First-principles data

TASK gives O vacancy with added N near the amorphous SiO<sub>2</sub>/amorphous InGaZnO<sub>4</sub> interface (model 2) (a-SiO<sub>2</sub> side of interface 1, d = 1.7 Å) (remark: one site in one model; the same calculation in HSE06 missed its lab check) a (+2/+1) charge transition level above the a-InGaZnO<sub>4</sub> VBM of 0.00 eV, a (+1/0) charge transition level above the a-InGaZnO<sub>4</sub> VBM of 0.36 eV and a (0/-1) charge transition level above the a-InGaZnO<sub>4</sub> VBM of 1.62 eV.